First-principles data

3C-silicon carbide, N(C) center, 1E20 defects/cc, defect charge +1, free-carrier scattering off / HSE06 (partly with r2SCAN force constants) + T-matrix and Boltzmann transport (remark: the same calculation in r2SCAN missed its lab check on dopants that give free carriers; the defect's scattering is probably a little low; the change in the bonds probably reaches beyond the atoms calculated) / reduction of the lattice thermal conductivity at 300 K 4.0 % / added thermal resistivity at 300 K 0.078 m K/kW
monoclinic HfO2 (space group P21/c), Sn on Hf's site, net spin 1 μB at charge +1 and 0 μB at charge 0 / HSE06 (remark: such values missed their lab check) / effective phonon energy (charge +1, along the +1/0 configuration coordinate) 25 meV / relaxation energy (charge 0, from the geometry of charge +1) 1.21 eV / Huang Rhys factor (charge 0, from the geometry of charge +1) 35 / effective phonon energy (charge 0, along the +1/0 configuration coordinate) 29 meV / emission width at 0 K (electron capture at charge +1) 0.54 eV
hydroxylated monoclinic ZrO2(-111) facet bearing 4.5 bridging OH groups per square nanometer, MoCl5 adsorbed on a full inhibitor layer of acetic acid (bound by AcOH + OH* → C2H3O2* + H2O; 4.5 per nm²), slab cell with a surface area of 1.33 nm² / HSE06-D3(BJ)//r2SCAN+rVV10 (remark: not checked against measurements) / molecular adsorption energy (negative if bound) -0.88 eV
AlMe2(OiPr) adsorbed on bare rutile SnO2(110), coverage 0.78 per nm², intact / r2SCAN+rVV10 (remark: the gap nearly closes, so it's sensitive to the cell and method; at best metastable, as a reacted form is lower in r2SCAN+rVV10) / deformation energy of the surface 0.68 eV / deformation energy of the adsorbate 1.33 eV / interaction energy of the deformed adsorbate and surface -5.59 eV / nonlocal dispersion term of the adsorption energy -0.64 eV
the reaction CH3CC* → CH2CC* + H* on W(110) / harmonic transition-state theory on RPBE//rev-vdW-DF2 / log10 of the forward rate constant in s⁻¹ (200 °C) 5.2 / log10 of the forward rate constant in s⁻¹ (300 °C) 6.6 / log10 of the forward rate constant in s⁻¹ (400 °C) 7.5 / log10 of the backward rate constant in s⁻¹ (300 °C, per site at unit coverages) 7.6
HCOOH* → HCOO* + H* on Rh(111) precovered with 6.0 Cl/nm², lateral cell area: 1.01 nm² / RPBE//rev-vdW-DF2 (remark: the reactant is unbound in this method, so this means little) / activation barrier from the adsorbed reactant 0.65 eV
In/Nb co-doped orthorhombic Pbcn Hf0.5Zr0.5O2 with 12.5% In and 12.5% Nb on the cation sites, zero external stress, random alloy modelled by one Hf12Zr12In4Nb4O64 SQS / r2SCAN+rVV10 / effective coordination number of In 5.8 / mean bond length of In 2.150 Å / effective coordination number of Hf 5.7 / mean bond length of Hf 2.079 Å / effective coordination number of Zr 5.7 / mean bond length of Zr 2.092 Å
Al(Me-amd)Cl2 on NiAl(110) terminated by both Al and Ni, Me-amd: N,N'-dimethylacetamidinate / r2SCAN+rVV10//rev-vdW-DF2 (remark: the same calculation in rev-vdW-DF2 missed its lab check on binding energies) / harmonic free energy of adsorption at 10 Pa (200 °C) -0.10 eV / harmonic free energy of adsorption at 10 Pa (300 °C) 0.21 eV / harmonic free energy of adsorption at 10 Pa (400 °C) 0.52 eV
Ir(111), with a quarter layer of O in fcc hollows (2×2), Hf atom (bonded to 3 N and 5 C, and to O of the surface) of intact adsorbed HfCp(NMe2)3, coverage 0.98 per nm² / RPBE ΔSCF on r2SCAN+rVV10 geometries (remark: not checked against measurements; less sure for a transition metal in a compound) / core-level Hf 4f7/2 binding-energy shift (relative to Hf bonded to 3 N and 5 C in gaseous HfCp(NMe2)3, after adding the adsorbate-free surface's work function) 0.64 eV
substitutional Al on the Hf site in the TiN(001)/m-HfO2(010)/TiN(001) MIM stack, O-rich by 7.5 per nm², 7-fold O-coordinated site in m-HfO2, 3.4 Å from the electrode's outermost plane at interface 1, 9.4×10¹³ cm⁻² / PBEsol (remark: one site in one model; the defect moves or rebonds away from this site; includes a wider rearrangement of the stack; not checked against measurements) / formation energy at the electrode's Fermi level (against fcc Al and hcp Hf) 2.51 eV
GaF3(01-12), fivefold site, ligand transfer F* + SiHCl(CH3)2 → Cl* + SiHF(CH3)2, which hands Cl to a top Ga atom (originally bonded to 5 F), A = 2.01 nm² per surface cell / rev-vdW-DF2//r2SCAN+rVV10 (remark: r2SCAN+rVV10 missed its lab check on barriers) / activation barrier (from the adsorbed state) 0.47 eV / transition-state energy (relative to the separated reactants) -0.49 eV / reverse barrier (from the adsorbed products) 0.64 eV
α-gallium nitride, Cu(Ga) center, spin magnetic moments of 1 and 0 μB in charge states -1 and -2, respectively / r²SCAN (remark: such barriers missed their lab check, and real ones can be far lower) / classical capture barrier from the configuration-coordinate curves (electron capture at charge -1) 0.07 eV / Marcus capture barrier (electron capture at charge -1) 0.07 eV / Marcus capture barrier (hole capture at charge -2) 2.24 eV
bare C54-phase TiSi2(001), reaction HfCl4 → HfCl3* + Cl* at a full inhibitor layer of butylphosphonic acid (bound by BuPO3H2 → PC4H10O3* + H*; 3.8 per nm²), less one molecule per cell,, slab cell with a surface area of 1.57 nm² / r2SCAN+rVV10 (remark: an unconfirmed saddle; other bonds change too; the slab has a lower form) / reacting Hf-Cl distance at the transition state 3.27 Å / reacting Hf-Ti distance at the transition state 3.45 Å / reacting Cl-Ti distance at the transition state 2.34 Å
bare Ru(0001), reaction tBuCOOH → C5H9O2* + H* (by C-H scission; tBuCOOH = pivalic acid), 1.01 nm² cell, gas at 10 Pa / transition-state theory on r2SCAN+rVV10 (remark: this method missed its lab check on sticking probabilities; with estimated vibrations) / log10 of the prefactor of the reaction from the adsorbed state in s⁻¹ (250 °C) 12.9 / log10 of the rate constant of the reaction from the adsorbed state in s⁻¹ (250 °C) 6.0
cleavage of the Ir(O)H–O bond in gas-phase IrO2H / B2GP-PLYP-D3(BJ)//ωB97X-D3(BJ) (remark: not checked against measurements) / bond dissociation energy at 0 K 6.25 eV
Ti(NH3)F2(ads) → TiF2(ads) + NH3(ads) on mixed-terminated (N/Ti) TiN(100) / harmonic transition-state theory on RPBE//rev-vdW-DF2 / log10 of the forward rate constant in s⁻¹ (200 °C) 5.3 / log10 of the forward rate constant in s⁻¹ (300 °C) 6.6 / log10 of the forward rate constant in s⁻¹ (400 °C) 7.4 / log10 of the backward rate constant in s⁻¹ (300 °C, per site at unit coverages) 9.6
wurtzite AlN with La on 8.33% of the cation sites, (0001) film at +3% biaxial strain, one quasi-random Al44La4N48 cell, lowest unconstrained path found for polarization reversal in 48 formula units / r2SCAN+rVV10 / volume per cation site (at the transition state) 23.52 Å³ / c/a ratio (at the transition state) 1.546 / theoretical band gap (at the transition state) 3.22 eV
the reaction CH3C* → CH2C* + H* on Si-terminated IrSi(011) (axes b < a < c) / rev-vdW-DF2 / C-H distance in the transition state (breaking bond) 1.50 Å / magnitude of the transition state's imaginary frequency (rigid slab) 838 cm-1 / net Bader charge on the adsorbate in the transition state -0.86 e / zero-point correction to the forward barrier -0.13 eV
gaseous IrBr4, name: iridium tetrabromide / PBE0-D3(BJ)//ωB97X-D3(BJ) (remark: not checked against measurements) / anion vertical detachment energy 4.36 eV
RuAl (space group Pm-3m), free-standing 0.75 nm thick (100) film, 5 atomic layers, both faces Al-terminated, with 5.6 Cl atoms/nm² adsorbed in an ordered layer on the top face, 300 K, current along [010] / RPBE on rescaled r2SCAN geometries (remark: not checked against measurements) / ballistic conductance per width 5.81 G₀/nm / ballistic conductance per cross-sectional area 0.596 ×10¹⁵ S/m² / ratio to the bulk's ballistic conductance per area 0.480 / ratio to the bulk's conductivity (at the same constant relaxation time) 0.436 / ratio to the clean film's ballistic conductance (along the same crystal direction) 1.22
isolated neutral Cd–Ba atom pair, lowest electronic state found, unrestricted calculation / scalar-relativistic r2SCAN / expectation value of S² (0.8 Å apart) 6.01 / expectation value of S² (0.9 Å apart) 2.02 / expectation value of S² (1 Å apart) 2.02 / expectation value of S² (1.1 Å apart) 2.03 / expectation value of S² (1.2 Å apart) 2.02 / expectation value of S² (1.3 Å apart) 2.02
ZnCu2Zr3 (space group Fd-3m), r2SCAN-optimized geometry / r2SCAN + Boltzmann transport with a constant mean free path (remark: this method missed its lab check; the bands' parts of the mean Hall coefficient nearly cancel, so unequal scattering could change even its sign) / ordinary weak-field Hall coefficient at 295 K (negative if electron-like) -1.19 ×10⁻¹⁰ m³/C
anatase TiO2 supercell of 24 formula units with 2 Ti replaced by Al and 1 O vacancy, lowest-energy arrangement identified, zero stress, space group P2/m / DD-PBE0 on r2SCAN+rVV10 geometries (remark: not checked against measurements) / theoretical band gap 3.75 eV
low-density a-InGaZnO4 model with ρ = 5.24 g·cm⁻³, O atom (bonded to 2 In and 1 Ga; 2.79 Å from the defect) at an O vacancy holding two H (charge +2; as one H on metal and a hydroxyl; the missing O was bonded to 2 Ga and 2 Zn; nearest metals Ga at 1.8 Å, Ga at 1.9 Å, Zn at 2.6 Å, Zn at 3.4 Å and Zn at 3.6 Å) / LAK on r2SCAN geometries (remark: such values missed their lab check; a learned potential made the glass; includes a lasting rearrangement of the glass) / quadrupole coupling C_Q of ¹⁷O 4.49 MHz